Calculated properties

| compound | symmetry | system | method | calculated VBM–CBM gap [eV] | measured |
|---|---|---|---|---|---|
| tetragonal Hf2 O5 Sr2 Te1 | I422 | at 2 GPa | r2SCANh | 2.80 | - |
| monoclinic O2 Si1 | C2/c | -2.25% biaxial strain in the (001) plane | HSE06 | 7.40 | unstrained O2 Si1 (quartz, P3121): band gap = 9.0 eV (approximate) |
| monoclinic ordered InP0.5As0.5 | Pm | - | MS2 | 0.44 | - |
| trigonal NbTi2Mo3N6 (niobium titanium molybdenum nitride) | P3m1 | - | PBE | 0.00 | - |
| rhombohedral Ta2Co3Ag intermetallic | R-3m | - | PBE | 0.00 | - |
| LiNbO3-type ZnSnO3 | - | - | PBE | 0.86 | band gap = 3.4 eV |
| orthorhombic SnO (tin oxide) | Cmce | started as Cmc21 | LDA | 1.27 | SnO (P4/nmm): band gap = 0.7 eV (indirect, optical absorption) |
| Bi1 S3 Sb1 | - | atomically thin sheet | PBE0@PBE | 2.00 | - |
| Si3Ge3N8 | Pm | -0.75% biaxial strain in the (001) plane | PBE | 3.57 | - |
| rhombohedral ScZnInO4 (scandium zinc indium oxide) | R3m | - | PBE0 | 4.20 | - |
| orthorhombic Ca2In2O5 (calcium indium oxide) | Ima2 | -0.5% biaxial strain in the (001) plane | r2SCAN | 1.46 | - |
| SiGeO4 | P21/c | +2.25% biaxial strain in the (001) plane | PBEsol+D3(BJ) | 2.79 | - |